Simulation summary

harmonic transition-state theory on optB88-vdW//rev-vdW-DF2 predicts that the decomposition of adsorbed TiI4 to adsorbed TiI3 and adsorbed I on aluminum-terminated Al3Ti(110) with 17.1 preadsorbed aluminum atoms per square nanometer (cell cross-section 1.4 nm^2) (remark: the same calculation in rev-vdW-DF2 missed its lab check on clean surfaces' barriers; the saddle has no imaginary mode on a rigid slab; may be too fast, as any rise to the separated fragments isn't counted) has a log10 of the reactive sticking coefficient at 300 °C of 0.0.

HSE06 predicts that Ge on La's site next to a vacancy of O in hexagonal La2O3 [P-3m1] (charge 0, spin 1/2, on the O site with 4 La at a mean 2.39 Å, about Cs symmetry, nucleus: Ge with 2 O at 1.91 Å, part of the defect and with the most spin) (remark: this charge is never the stable one; the isotropic part lacks core polarization) has an isotropic component of the germanium-73 hyperfine tensor of 0.57 MHz and a uniaxial part (A∥ − A_iso)/2 of the Ge-73 hyperfine tensor of -24.5 MHz.